First-principles data

## single W adatom on the Cu_0.75Al_0.25 top layer of Cu(111)
transition-state theory on PBEsol with r2SCAN+rVV10's prefactor results
remark: not checked against measurements; functionals disagree on its spin; the added element's arrangement is assumed
adatom hop rate per path along the easy diffusion direction at 25 °C: 1.5e+07 s⁻¹
adatom hop rate per path along the easy diffusion direction at 100 °C: 1.4e+08 s⁻¹
adatom hop rate per path along the easy diffusion direction at 250 °C: 1.9e+09 s⁻¹
adatom hop rate per path along the easy diffusion direction at 400 °C: 8.2e+09 s⁻¹